r²SCAN gives ScZr6In [P-6m2] an average volume per atom of 23 Å³/atom.
GGA-PBE gives orthorhombic B3 Be5 Si1 [Imm2] an average volume per atom of 8 Å³/atom.